Computed values

At the HSE level, Cu2FeAlO4 (P-3m1, #164) shows a HSE06 integrated intensity of the strongest infrared band of 1906 km/mol per formula unit, a total IR intensity per unit volume (HSE06) of 63.20 km/mol per Å³, a HSE06 IR intensity ratio I_max/ΣI of 35 % and an ω_max(Γ) in HSE06 without LO-TO splitting of 780 cm⁻¹.
According to HSE, GeSi2N4 (P2_1/m, #11) has a HSE06 integrated intensity of the strongest infrared band of 2288 km/mol per formula unit, a total IR intensity per unit volume (HSE06) of 111.99 km/mol per Å³, a HSE06 IR intensity ratio I_max/ΣI of 27 % and an ω_max(Γ) in HSE06 without LO-TO splitting of 1047 cm⁻¹.